r2SCAN+rVV10 run on Au2 F8 Pb1 in P-1 finished: phonon thermal conductivity κ_ph in the direction where it is highest, from the Boltzmann equation with r2SCAN at 300 K = 3.50 W/(m·K)
r2SCAN+rVV10 run on Ag1 In1 Te3 Zn1 in Cc, (110) face finished: surface energy σ = 0.45 J/m2
r2SCAN run on Ba4 Nb25 O40 in P2/m finished: cell volume per atom = 13.1 A^3/atom
r2SCAN run on Co2 Ge3 in C2/c, (11-1) face finished: work function = 4.40 eV